HISS predicts that the oxygen vacancy near the interface between Al₂O₃ and As-terminated In₀.₅Ga₀.₅As(001) (1.8 Å inside the amorphous Al₂O₃ layer from interface 1, the top As-terminated (001) In₀.₅Ga₀.₅As face) (remark: one site in one model; one charge is only metastable; the carrier is trapped on other atoms nearby; the same calculation in HSE06 missed its lab check) has an ε(+1/0) − E_VBM, In₀.₅Ga₀.₅As of -0.17 eV.